ZnHgMg2Te2S2 (Fmm2) was studied in DFT-r2SCAN, where its V/N equals 27.4 Å³/atom. Within SevenNet-0 (machine-learned potential), Mg2YRu2 (I4/mmm) (remark: without LO-TO splitting) is found to have a highest-frequency Γ mode without LO–TO splitting of 489 cm-1. Within DFT (LDA), ReMn2Ga (Fm-3m) is found to have a near-Fermi-level density of states (DOS, window half-width ≈ 0.2 eV) of 0.658 states/eV per atom and a Fermi velocity averaged over the Fermi surface of 2.658 10⁵ m/s. Zr2WHfC4 (Pmmm) was studied in DFT-r2SCAN, where its near-Fermi-level density of states (DOS, window half-width ≈ 0.2 eV) equals 0.310 states/eV per atom. Within DFT-PBEsol, RbNa2Sc3Te6 (Cm) is found to have a B_0 of 34 GPa. Within DFT-PBEsol, GaScY (P4/nmm) is found to have a minimum optical phonon frequency ω_min at the Γ point (imaginary modes negative) of 42.19 cm-1. Ge3Si7 (R3m) (-0.75% biaxial strain in the (0001) plane) was studied in DFT-PBEsol, where its energy difference ΔE with respect to the unstrained lattice equals 1.515 meV/atom and its mean biaxial stress (tension positive) equals -1.576 GPa. BaPtSi3 (I4mm) was studied in DFT-HSE06, where its near-Fermi-level density of states (DOS, window half-width ≈ 0.4 eV) equals 0.281 states/eV per atom and its highest zone-center phonon frequency of the computed cell equals 350.5 cm-1. Ru3V2Zr (P4/mmm) was studied in PET-MAD-S 1.6 (machine-learned potential) (remark: without LO-TO splitting), where its highest-frequency Γ mode without LO–TO splitting equals 295 cm-1. GaZn2CaSi (I4mm) was studied in DFT (LDA), where its V/N equals 17.0 Å³/atom. WTa2Si6 (C222) was studied in DFT-HSE06, where its heat of formation equals -0.45 eV per atom. Within SCAN, Cu3HfS4 (P-43m) (remark: doubtful: it includes the strain energy of another functional's geometry) is found to have a heat of formation of -0.72 eV per atom.